Compound & Space group & Functional & Remark & Magnetization M [Bohr magnetons per atom] \\
\hline
Tb$_{6}$ThSe$_{8}$ & C2/m & r2SCAN & 4f moments left out & 0.0 \\
Ti$_{16}$Os$_{16}$Ir$_{16}$Ga$_{15}$Ge & Cm & r2SCAN & the magnetic order is undecided & 0.0 \\
MoO(AsO$_{4}$) & Cc & r²SCAN+U & - & 0.0 \\
KCu$_{2}$PSe$_{4}$ & P2$_{1}$3 & r²SCAN+rVV10 & - & 0.0 \\
LiAgF$_{4}$ & I4/mcm & r²SCAN+rVV10 & - & 0.0 \\
PtTe & R$\bar{3}$m & r2SCAN & - & 0.0 \\
WSbAsSe$_{2}$ & Pca2$_{1}$ & HSE06+D3 & - & 0.0 \\
calcium cyanamide & P6$_{3}$/mmc & r²SCAN+rVV10 & - & 0.0 \\
Cd$_{31}$ReTe$_{24}$Se$_{8}$ & Cmm2 & r²SCAN+rVV10 & - & 0.1 \\
TiSi$_{2}$N$_{4}$ & P$\bar{3}$m1 & r2SCAN & - & 0.0 \\
Y$_{3}$Tl$_{2}$C$_{2}$ & R$\bar{3}$m & r2SCAN & - & 0.0 \\
copper metaphosphate & C2/c & r2SCAN & - & 0.0 \\